Calculated properties

formula; case; method; remark; result
O vacancy with 2 N in place of 2 O beside it near the interface of orthorhombic HfO2(100) on amorphous SiO2; orthorhombic HfO2 side, distance to interface 1 = 0.7 Å; HSE06; "one site in one model; involves a charge at which two N have bonded as N2 or its anion; the defect moves or rebonds away from this site"; net spin moment (charge state +4) 0.00 μB
regular Si-Si bond with added H and Cl near the interface of nitrided SiO2 on Si(001); 1.2 Å deep in Si, measured from interface 1; HSE06; one site in one model; net spin moment (charge state 0) 0.00 μB
In_Al near the a-Al2O3/bixbyite In2O3(001) interface; interface 1, depth 1.7 Å into a-Al2O3, 4 oxygen neighbors; HSE06; one site in one model; "net spin moment (charge state 0) 0.00 μB; length of the In atom's shortest bond, to O (charge state 0) 2.026 Å; intrinsic atomic orbital (IAO) charge of the In atom (charge state 0) 1.30 e"
N-decorated V_O near the interface between Al2O3 and cation-terminated In0.5Ga0.5As(001); 0.1 Å into the In0.5Ga0.5As from interface 1, its upper cation-terminated (001) face against Al2O3; HSE06; one site in one model; "net spin moment (charge state 0) 1 μB; length of the N atom's shortest bond, to Al (charge state 0) 1.852 Å; intrinsic atomic orbital (IAO) charge of the N atom (charge state 0) -0.81 e; largest Hirshfeld spin of one atom, on N (charge state 0) 0.50 μB"
an O vacancy near the interface of amorphous Al2O3 on monolayer WSe2; 4.8 Å into the amorphous Al2O3 from interface 1, at a site bonded to 3 Al; HSE06+D3(BJ); one site in one model; "net spin moment (charge state +2) 0.00 μB; shortest distance across the vacancy, Al-Al (charge state +2) 4.31 Å"
one Br atom on free-standing graphene with a four-atom hole (one C and its three neighbours) whose 6 rim atoms each carry one H; where the atom lands; rev-vdW-DF2 on r2SCAN+rVV10 geometries; -; net spin moment 1 μB
Al_Ga-F complex near the a-HfO2/a-InGaZnO4 interface; at a depth of 6.4 Å in amorphous InGaZnO4 from interface 1; HSE06; one site in one model; net spin moment (charge state -1) 0.00 μB
an O vacancy with added F near the interface of SiO2 on the polar faces of GaN; 1.4 Å into the amorphous SiO2 from interface 2, the N face, (000-1), of GaN against SiO2; HSE06; one site in one model; "net spin moment (charge state +1) 0.00 μB; length of the F atom's shortest bond, to Si (charge state +1) 1.610 Å; intrinsic atomic orbital (IAO) charge of the F atom (charge state +1) -0.51 e"
substitutional Ga on an Hf site near the amorphous HfO2/amorphous InGaZn4O7 interface; interface 2, depth 1.2 Å into a-HfO2, 6 oxygen neighbors; HSE06; one site in one model; "net spin moment (charge state -1) 0.00 μB; length of the Ga atom's shortest bond, to O (charge state -1) 1.850 Å; intrinsic atomic orbital (IAO) charge of the Ga atom (charge state -1) 0.98 e"
one O2 molecule on free-standing pristine monolayer InSe; in its physisorption well; HSE06-D3(BJ) on r2SCAN+rVV10 geometries; the molecule can also react with the sheet; "net spin moment 2 μB; theoretical gap between the filled and empty levels at Γ (in a periodic sheet of 64 atoms) 2.51 eV"
interstitial O near the HfO2/Si(001) interface; 8.0 Å into the Si from interface 2, the lower (001) face of Si against HfO2, bonded to 2 Si at charge 0; HSE06; one site in one model; "net spin moment (charge state 0) 0.00 μB; length of the O atom's shortest bond, to Si (charge state 0) 1.612 Å; intrinsic atomic orbital (IAO) charge of the O atom (charge state 0) -0.92 e"
interstitial N near the interface of SiO2 on Si3N4; 3.1 Å into the amorphous Si3N4 from interface 1, bonded to 1 N + 2 Si at charge +1, bonded to 3 Si at charge -3; HSE06; one site in one model; "net spin moment (charge state +1) 0.00 μB; length of the N atom's shortest bond, to N (charge state +1) 1.238 Å; intrinsic atomic orbital (IAO) charge of the N atom (charge state +1) -0.33 e"
Ge dangling bond (backed by two Si and one Ge) with Sb in place of the Ge near the interface of SiO2 on relaxed Si0.5Ge0.5(001); within Si0.5Ge0.5, 0.9 Å from interface no. 1; HSE06; one site in one model; "net spin moment (charge state +1) 1 μB; length of the Sb atom's shortest bond, to Si (charge state +1) 2.553 Å; intrinsic atomic orbital (IAO) charge of the Sb atom (charge state +1) 0.12 e; largest Hirshfeld spin of one atom, on Sb (charge state +1) 0.69 μB"
interstitial H near the interfaces of the HfO2/SiO2/Si(001) structure; 2.0 Å from the second SiO2/HfO2 interface, numbered 3, into amorphous HfO2, charge +1 bonded to 1 O, charge -1 bonded to 2 Hf; HSE06; one site in one model; "net spin moment (charge state +1) 0.00 μB; length of the H atom's shortest bond, to O (charge state +1) 1.000 Å; intrinsic atomic orbital (IAO) charge of the H atom (charge state +1) 0.36 e"
O vacancy with added S near the interface of amorphous Al2O3 on β-Ga2O3(-201); depth 1.1 Å in β-Ga2O3 (from interface 1); HSE06; one site in one model; "net spin moment (charge state 0) 0.00 μB; length of the S atom's shortest bond, to Ga (charge state 0) 2.146 Å; intrinsic atomic orbital (IAO) charge of the S atom (charge state 0) -0.22 e"
a P vacancy near the interface of pseudomorphic In0.5Ga0.5As on InP(001); 5.2 Å into the InP from interface 1, at a site bonded to 4 In; HSE06; one site in one model; "net spin moment (charge state +2) 1 μB; shortest distance across the vacancy, In-In (charge state +2) 4.48 Å; largest Hirshfeld spin of one atom, on In (charge state +2) 0.21 μB"
H_i near the Al2O3/InP(001) interface with In termination; 1.7 Å into the InP from interface 2, the lower cation-terminated (001) face of InP against Al2O3, bonded to 1 P at charge +1, bonded to 1 P at charge -1; HSE06; "one site in one model; its depth differs with its charge"; "net spin moment (charge state -1) 0.00 μB; length of the H atom's shortest bond, to P (charge state -1) 1.424 Å; intrinsic atomic orbital (IAO) charge of the H atom (charge state -1) -0.01 e"
N_2O≡Si• dangling bond with added S, near the Si4O5N2/Si(001) interface; at a depth of 4.1 Å in amorphous Si4O5N2 from interface 1; HSE06; "one site in one model; the passivant also bonds to other atoms"; "net spin moment (charge state -1) 0.00 μB; length of the S atom's shortest bond, to Si (charge state -1) 2.116 Å; intrinsic atomic orbital (IAO) charge of the S atom (charge state -1) -0.48 e"
in-layer B interstitial defect in free-standing ML 1T-HfS2; -; HSE06; such sites, shapes and spins missed their lab check; "net spin moment (charge 0) 1 μB; distance from the B atom to its nearest neighbour, S (charge 0) 1.90 Å; Bader charge of the B atom (charge 0) 0.61 e; net spin moment (charge -1) 0.0 μB; distance from the B atom to its nearest neighbour, S (charge -1) 1.84 Å; Bader charge of the B atom (charge -1) 0.32 e"
Ga substituting for Al near the interface of Al2O3 on GaN(0001); a-Al2O3/GaN(000-1) N-face, interface 2, 4.9 Å into the a-Al2O3, site bonded to 5 O; HSE06; one site in one model; "net spin moment (charge state 0) 0.00 μB; length of the Ga atom's shortest bond, to O (charge state 0) 1.789 Å; intrinsic atomic orbital (IAO) charge of the Ga atom (charge state 0) 1.16 e"
Si vacancy near the interface of Al2O3 on the (0001) face of 4H-SiC; 3-C, 1-O bonded site 0.8 Å into 4H-SiC from interface 1, Si face (0001) against Al2O3; HSE06; "one site in one model; the defect moves or rebonds away from this site"; "net spin moment (charge state -3) 1 μB; shortest distance across the vacancy, O-C (charge state -3) 2.80 Å; largest Hirshfeld spin of one atom, on O (charge state -3) 0.35 μB"
interstitial O near the interface of amorphous Al2O3 on amorphous InGaZn4O7; 4.3 Å into the amorphous InGaZn4O7 from interface 1, bonded to 1 Ga + 1 In + 2 Zn at charge 0, bonded to 2 Al + 1 In + 1 Zn at charge -2; HSE06; "one site in one model; its depth differs with its charge"; "net spin moment (charge state -2) 0.00 μB; length of the O atom's shortest bond, to Al (charge state -2) 1.872 Å; intrinsic atomic orbital (IAO) charge of the O atom (charge state -2) -0.98 e"
O vacancy near the SiO2/polar-Al0.25Ga0.75N interfaces; a-SiO2/Al0.25Ga0.75N(000-1) N-face, interface 2, 5.8 Å into the a-SiO2, site bonded to 2 Si; HSE06; one site in one model; "net spin moment (charge state +1) 1 μB; shortest distance across the vacancy, Si-Si (charge state +1) 3.41 Å; largest Hirshfeld spin of one atom, on Si (charge state +1) 0.58 μB"
Ga DB (N_3 back-bonds) with added O, Si3N4 on polar GaN, near-interface; 0.6 Å deep in GaN, interface 1, Ga-face (0001) GaN/Si3N4; HSE06; "one site in one model; the passivant also bonds to other atoms; the defect moves or rebonds away from this site"; "net spin moment (charge state -1) 0.00 μB; length of the O atom's shortest bond, to Si (charge state -1) 1.602 Å; intrinsic atomic orbital (IAO) charge of the O atom (charge state -1) -0.89 e"
C dangling bond (backed by three C, a C on a Si site of the top layer) with added S near the interface of SiO2 on the polar faces of 4H-SiC (model 4); 1.1 Å inside 4H-SiC from interface 1, SiO2/4H-SiC on the (0001) Si face; HSE06; "one site in one model; its depth differs with its charge"; "net spin moment (charge state -1) 0.00 μB; length of the S atom's shortest bond, to C (charge state -1) 1.777 Å; intrinsic atomic orbital (IAO) charge of the S atom (charge state -1) -0.48 e"
one Ar atom on free-standing graphene with a four-atom hole (one C and its three neighbours); at the transition state for passing through; RPBE-D3(0) on r2SCAN+rVV10 geometries; -; net spin moment 1.89 μB
N-decorated O vacancy near the interface of amorphous SiO2 on amorphous InGaZnO4; at a depth of 1.2 Å in amorphous InGaZnO4 from interface 2; HSE06; "one site in one model; the defect moves or rebonds away from this site"; "net spin moment (charge state +4) 1 μB; length of the N atom's shortest bond, to O (charge state +4) 1.253 Å; intrinsic atomic orbital (IAO) charge of the N atom (charge state +4) 0.11 e; largest Hirshfeld spin of one atom, on N (charge state +4) 0.48 μB"
an O vacancy with added NH near the interface of orthorhombic Hf0.5Zr0.5O2(100) on amorphous Al2O3; 0.0 Å into the amorphous Al2O3 from interface 1; HSE06; "one site in one model; the passivant doesn't stay bonded at the defect"; "net spin moment (charge state +1) 1 μB; largest Hirshfeld spin of one atom, on N (charge state +1) 0.71 μB"
interstitial-type O defect near the boundary of non-crystalline HfO2 on non-crystalline In2O3; 1.7 Å into the amorphous HfO2 from interface 2, bonded to 2 In + 1 O at charge +2, bonded to 2 Hf + 1 In at charge -2; HSE06; "one site in one model; its depth differs with its charge"; "net spin moment (charge state +2) 0.00 μB; length of the O atom's shortest bond, to O (charge state +2) 1.413 Å; intrinsic atomic orbital (IAO) charge of the O atom (charge state +2) -0.43 e"
single Si atom on freestanding graphene with a pore formed by removing one C₆ ring and replacing the 6 edge atoms with O; at the transition state for permeation; RPBE-D3(0) on r2SCAN+rVV10 geometries; bonds of the sheet break open; net spin moment 1.98 μB
one Ne atom on free-standing monolayer 1H-MoS2 with a vacancy of one Mo and all its six S neighbours; at the physisorption minimum; RPBE-D3(0) on r2SCAN+rVV10 geometries; -; net spin moment 6 μB
vacant N site near the boundary between non-crystalline Al2O3 and non-crystalline Si3N4; interface 2, depth 1.8 Å into a-Si3N4, 3 silicon neighbors; HSE06; one site in one model; "net spin moment (charge state +1) 0.00 μB; shortest distance across the vacancy, Si-Si (charge state +1) 2.42 Å"